First-principles data

Formula  Space group  Method  Mean distance from I to its nearest neighbour [Å]
monoclinic KI$_{2}$  C2/m  DFT-PBEsol  3.072
triclinic RbTaSI$_{3}$Cl  P1  DFT-PBEsol  2.762